Computed values

When free-standing monolayer 1H-MoS₂ at 2% biaxial tension with two S vacancies, one in each face and as close as possible, plus one adsorbed Ti atom is calculated with rev-vdW-DF2 on r²SCAN+rVV10 geometries (remark: the same calculation in r2SCAN+rVV10 missed its lab check), the binding energy (at its deepest site, against the free atom, positive if bound) is 5.48 eV, the energy relative to the free atom (at the transition state for passing through) is -2.87 eV, the energy relative to an adatom on the pristine sheet (at its deepest site) is -2.74 eV and the energy relative to an adatom on the pristine sheet (at the transition state for passing through) is -0.13 eV.
We ran HSE06+rVV10 on r²SCAN+rVV10 geometries on isolated zirconium atom on a free-standing hexagonal BN monolayer with a divacancy (remark: not checked against measurements; an electronic state is unsure; leaving the opening costs more) and found that its barrier to pass through the sheet from where it lands is 1.49 eV.
When Mo adatom on a free-standing 1H-WS₂ monolayer with two neighbouring V_S2 column vacancies, top and bottom S missing in each (where it lands, in a periodic sheet of 77 atoms) is calculated with HSE06+rVV10 on r²SCAN+rVV10 geometries, the highest filled level relative to the vacuum (on the atom's side) is -5.48 eV and the lowest empty level relative to the vacuum (on the atom's side) is -4.40 eV.
We ran rev-vdW-DF2 with HSE06 band edges on Znᵢ in monoclinic HfZrO₄ [P2₁, no. 4] (an ordered alloy, with the pure elements as reservoirs) (remark: a lower state may be missing; not checked against measurements) and found that its formation energy with Fermi level in mid gap is 3.15 eV and its most stable charge with Fermi level in mid gap is 2 e.
When a Ga atom (neighbours O at 1.83, 1.85 and 1.88 Å; H at 1.66 Å; nearest metal Zn at 3.06 Å; 1.66 Å from the defect) at an O vacancy holding one H (charge +1; as H on metal; the missing O was bonded to 1 In, 2 Ga and 1 Zn; nearest metals Ga at 1.8 Å, Zn at 1.9 Å, In at 2.6 Å, Ga at 2.9 Å and Ga at 3.3 Å) in amorphous In-Ga-Zn oxide (In:Ga:Zn = 1:3:6) is calculated with r2SCAN (remark: not checked against measurements; a learned potential made the glass; includes a lasting rearrangement of the glass; without the cell's charged background, about 0.2 eV higher per unit of positive charge; with the core hole its sign may differ), the initial-state Ga 1s binding-energy shift (relative to its element's mean in the defect-free film) is 0.57 eV and the initial-state Ga 1s binding-energy shift (relative to the same atom without the defect) is 0.14 eV.
We ran r²SCAN-D4//ωB97X-D3(BJ) on the gas-phase ion-pair formation e⁻ + In(vinyl)2 → In(vinyl)⁺ + C2H3⁻ + e⁻ (remark: not checked against measurements) and found that its thermochemical threshold energy at 0 K is 8.24 eV.
When adsorption structure of HBr on bare, non-hydroxylated m-ZrO₂(1̄11) (coverage 0.75 per nm², reacted: split into Br (on Zr) and H (on O), 1 Br-H bond opened) is calculated with HSE06-D3//r²SCAN+rVV10 (remark: not checked against measurements; other products may be lower), the reactive adsorption energy from the gas (negative if exothermic) is -2.34 eV.
When a Ga atom (with a share of the trapped electrons; neighbours O at 1.81, 1.84, 1.84 and 1.93 Å; nearest metal In at 3.00 Å; 2.29 Å from the defect) at an O vacancy (charge 0; the missing O was bonded to 1 In, 1 Ga and 2 Zn; nearest metals In at 1.6 Å, Zn at 1.8 Å, Ga at 2.3 Å, Zn at 2.8 Å and Ga at 3.4 Å) in amorphous InGaZnO₄ cooled from the melt at 270 K/ps is calculated with r2SCAN (remark: such values missed their lab check; a learned potential made the glass), the quadrupole coupling C_Q of ⁷¹Ga is 20.6 MHz and the field-gradient asymmetry η is 0.21.
We ran r²SCAN with semicore states on an O atom (bonded to 4 In at 2.09 to 2.31 Å) (the lower in coupling of 2 such) in amorphous In2O3 (defect-free, quenched sample 3) (remark: such values missed their lab check; a learned potential made the glass; the sign means little, as η is near 1) and found that its quadrupole coupling C_Q of ¹⁷O is -3.78 MHz.
When the reaction [C5H7O2]* + Mo(PhEt)2 → [C5H7O2]Mo(PhEt)* + PhEt (Mo(PhEt)2 = bis(ethylbenzene)molybdenum) at a full inhibitor layer of acetylacetone (enol) (bound by Hacac → C5H7O2* + ½ H2; 2.7 per nm²) on bare W(110) surface (1.48 nm² cell) is calculated with rev-vdW-DF2//r²SCAN+rVV10 (remark: not checked against measurements; from a constrained structure, not a true saddle; the constraint may raise the top), the transition-state energy (relative to the separated reactants) is 3.04 eV and the activation barrier (from the adsorbed state) is 3.69 eV.
We ran transition-state theory on r²SCAN+rVV10 on MoO2Cl2 adsorbed on a full inhibitor layer of acetylacetone (enol) (bound by Hacac + OH* → C5H7O2* + H2O; 3.3 per nm²) on a-HfO₂ slab with 6.7 surface OH per nm² (1.19 nm² cell, gas at 10 Pa) (remark: not checked against measurements; one patch of a glass that a learned potential made; with estimated vibrations) and found that its log10 of the equilibrium fractional coverage by the intact molecule, ignoring reactions (400 °C) is -8.4.
We ran r²SCAN+rVV10 on the reaction SiHCl3 → SiHCl2* + Cl* on clean Si(100)-p(2×2) with buckled dimers (1.18 nm² cell) (remark: not checked against measurements) and found that its reaction energy (from the separated reactants to the adsorbed products) is -2.45 eV.
We ran r2SCAN on an O atom (bonded to 1 In and 2 Ga at 1.80 to 2.17 Å) (the higher in coupling of 2 such) in amorphous oxide with a metal composition of In:Ga:Zn = 2:2:1 (defect-free, quenched sample 3) (remark: such values missed their lab check; a learned potential made the glass) and found that its quadrupole coupling C_Q of ¹⁷O is 5.04 MHz and its field-gradient asymmetry η is 0.63.
When CHNH on Co(0001) is calculated with rev-vdW-DF2, the net Bader charge on the adsorbate is -0.68 e, the work function change on adsorption (one adsorbate per 0.85 nm²) is -0.81 eV and the highest harmonic wavenumber of the adsorbate is 3322 cm-1.
We ran r²SCAN molecular dynamics on the recoil ejection of CuCl from the surface of initially clean Cu(111) surface with Cl at a coverage of 4.6 × 10¹⁴ cm⁻² (kick along the outward normal to the group CuCl as a whole with ligands that it shared with its neighbours, which has 9 Cu-Cu and 2 Cl-Cu bonds to the surface and whose Cu lies 1.82 Å below the highest atom, 0.66 nm² cell at 0 K, one trajectory after a recoil of 5.135 eV) and found that its force pulling the CuCl back (at 16.71 fs) is 1.65 eV/Å, its force pulling the CuCl back (at 34.4 fs) is 1.69 eV/Å, its force pulling the CuCl back (at 56.17 fs) is 1.61 eV/Å, its force pulling the CuCl back (at 79.01 fs) is 1.45 eV/Å, its force pulling the CuCl back (at 106.93 fs) is 1.27 eV/Å and its force pulling the CuCl back (at 142.66 fs) is 0.79 eV/Å.
We ran B3LYP-D4/C-PCM on the fourth transition state in the aqueous cleavage of the Si-N bond of Si(NH2)2F-NHSiH3 (a cluster model of silicon nitride) by H2O2 (keeping its O-O bond) (3 further explicit waters, etchant at 1 mol/L, associative path; at this point: H transfer) and found that its Si-N distance (bond to the leaving group) is 1.722 Å and its magnitude of the imaginary frequency is 643 cm-1.
When orthorhombic BaCuSn₂ [Cmcm, no. 63] (r2SCAN structure, axes c < a < b) is calculated with r2SCAN, the product ρλ of resistivity and mean free path (constant mean free path, along a) is 16.3 ×10⁻¹⁶ Ω m², the product ρλ of resistivity and mean free path (constant mean free path, along b) is 42.6 ×10⁻¹⁶ Ω m², the product ρλ of resistivity and mean free path (constant mean free path, along c) is 15.0 ×10⁻¹⁶ Ω m² and the product ρλ of resistivity and mean free path (constant mean free path, from the conductivity's mean over directions) is 19.8 ×10⁻¹⁶ Ω m².
We ran DD-r²SCAN + one-dimensional multiphonon theory with HSE06 coupling on Si_N in GaN (net spin 1 μB at charge +4 and 0 μB at charge +3, in a metastable form at charge +4) (remark: it has rearranged away from the named sites; one charge is never the lowest (negative U); the same atoms are lower as another defect; an unsure charge correction; the repulsion is overstated; such values missed their lab check badly, and real capture can be far faster) and found that its direct multiphonon capture cross-section at 300 K (hole capture at charge +3) is 4.7e-21 cm².
When adsorbed SiH₃ on the (111) surface of molybdenum (1.2 nm² cell) is calculated with r²SCAN+rVV10//rev-vdW-DF2, the mean formation energy per adsorbate (0.8 per nm², against SiH4(g) and H2(g)) is -2.98 eV, the mean formation energy per adsorbate (5.0 per nm², against SiH4(g) and H2(g)) is -3.29 eV and the mean formation energy per adsorbate (5.8 per nm², against SiH4(g) and H2(g)) is -3.31 eV.
When the surface reaction COH_ads → OH_ads + C_ads over Ni(111) is calculated with rev-vdW-DF2 (remark: not checked against measurements), the reaction energy (each species adsorbed separately) is 0.39 eV.
We ran r²SCAN+rVV10 on P42/nmc Hf₀.₅Zr₀.₅O₂ containing 12.5 cation% W and compensating cation vacancies on 6.25% of the cation sites (stress-free, one quasi-random Zr14Hf12W4O64 cell) (remark: not checked against measurements; the tetragonal cell is distorted, and is tetragonal only on average) and found that its Hill bulk modulus is 168 GPa and its Hill shear modulus is 64 GPa.
When Ir [Fm-3m] (in tension along [100], other stresses relaxed) is calculated with PBEsol (remark: not checked against measurements; in r2SCAN an instability sets in before the peak), the engineering tensile strain at the peak stress is 25 %.
We ran LAK on r²SCAN geometries on an O atom (of a hydroxyl; neighbours Ga at 1.88 Å (which has 4 O), Ga at 2.08 Å (5 O); H at 0.977 Å; 0.98 Å from the defect) at interstitial H (charge +1; as a hydroxyl; nearest metals Ga at 2.4 Å, Ga at 2.5 Å, Ga at 2.5 Å, Ga at 2.7 Å and Ga at 2.8 Å) in Ga₂O₃ in the amorphous state (remark: such values missed their lab check; a learned potential made the glass) and found that its quadrupole coupling C_Q of ¹⁷O is 6.15 MHz and its field-gradient asymmetry η is 0.73.
When a Ga atom (neighbours O at 1.89, 1.91 and 2.02 Å; H at 1.79 Å; nearest metal In at 2.79 Å; 1.54 Å from the defect) at an O vacancy holding one H (charge -1; as H on metal; the missing O was bonded to 2 In and 1 Ga; nearest metals Ga at 1.5 Å, In at 2.0 Å, In at 2.4 Å, Ga at 3.0 Å and Ga at 3.4 Å) in amorphous In-Ga-O with In:Ga = 1:2 is calculated with HSE06 ΔSCF on r²SCAN geometries (remark: not checked against measurements; a learned potential made the glass; metals trap two of the electrons, and in HSE06 such forms are almost never as stable as charge +1; without the cell's charged background, about 0.2 eV higher per unit of positive charge), the core-level Ga 2p binding-energy shift (relative to its element's mean in the defect-free film) is -0.45 eV.
When the reaction [C6H6N]* + MoOCl4 → Cl* + [C6H6N]MoOCl3 at a full inhibitor layer of aniline (bound by aniline + OH* → C6H6N* + H2O; 4.5 per nm²), less one molecule per cell, on a-Al₂O₃ slab with 7.2 surface OH per nm² (1.11 nm² cell, gas at 10 Pa) is calculated with transition-state theory on r²SCAN+rVV10 (remark: not checked against measurements; from a constrained structure, not a true saddle; one patch of a glass that a learned potential made; the slab has a lower form; with estimated vibrations), the Arrhenius activation energy of the reaction from the adsorbed state (400 °C) is 0.76 eV, the log10 of the prefactor of the reaction from the adsorbed state in s⁻¹ (400 °C) is 13.2, the log10 of the rate constant of the reaction from the adsorbed state in s⁻¹ (400 °C) is 7.5 and the log10 of the reaction probability per collision (400 °C) is -1.0.
We ran optB88-vdW//rev-vdW-DF2 on atomic P overlayer on the Al-Rh co-terminated (110) face of RhAl (1.01 nm² cell) (remark: not checked against measurements) and found that its mean formation energy per adsorbate (1.0 per nm², against PH3(g) and H2(g)) is -0.85 eV, its mean formation energy per adsorbate (4.0 per nm², against PH3(g) and H2(g)) is -0.88 eV, its mean formation energy per adsorbate (5.9 per nm², against PH3(g) and H2(g)) is -0.80 eV, its mean formation energy per adsorbate (7.9 per nm², against PH3(g) and H2(g)) is -0.79 eV, its mean formation energy per adsorbate (9.9 per nm², against PH3(g) and H2(g)) is -0.70 eV and its mean formation energy per adsorbate (11.9 per nm², against PH3(g) and H2(g)) is -0.65 eV.
We ran r²SCAN+rVV10 on a surface Al atom (bonded to 3 N, and to Cl of the adsorbate; 1.7 Å below the adsorbate-free surface's top heavy atom) beside reacted AlMe2Cl (split into C2H6Al (on Al and F) and Cl (on Al)) on AlN(0001) surface with three F atoms per four surface Al atoms (coverage 1.00 per nm²) (remark: the slab has an unscreened polarization field; other products may be lower) and found that its shortest bond length Al-N is 1.88 Å, its longest bond length Al-N is 1.91 Å and its bond length Al-Cl (to the adsorbate) is 2.14 Å.
We ran HSE06 on V_O in amorphous In-Ga-Zn-O (In:Ga:Zn = 3:2:1 at. ratio) (174-atom sample no. 8) (remark: a learned potential made the glass; not checked against measurements) and found that its long-range migration barrier from the deepest site (charge +2) is 1.37 eV.
When the gas-phase dissociative ionization e⁻ + GeCl2(NHMe2) → GeCl(NHMe2) + Cl⁺ + 2 e⁻ is calculated with PBE0-D3(BJ)//ωB97X-D3(BJ) (remark: not checked against measurements), the thermochemical threshold energy at 0 K is 17.12 eV.
We ran PBE0-D3(BJ) on the gas-phase reaction Al(N(CH3)2)2(EtCp) → AlH(N(CH3)2)(EtCp) + CH3NCH2 (remark: not checked against measurements) and found that its reaction enthalpy at 298 K is 156.3 kJ/mol and its reaction entropy at 298 K and 1 bar is 187 J/(mol K).
When an intermediate of the gas-phase ligand exchange RhCp(CO)2 + AlH3 → RhH(CO)2 + AlH2Cp (singlet, with both the old and the new bonds, off the path) is calculated with ωB97M-V//ωB97X-D3(BJ) (remark: not checked against measurements), the enthalpy at 298 K relative to the separated reactants is -53.1 kJ/mol.
We ran PBEsol on Sb_Si in fluorite-type CoSi₂ [Fm3̄m, no. 225] (remark: not checked against measurements) and found that its relaxation volume is 9.7 Å³, its slope of the formation energy with tensile biaxial strain in the (001) plane is -92 meV/% and its slope of the formation energy with tensile strain under uniaxial stress along [100] is -29 meV/%.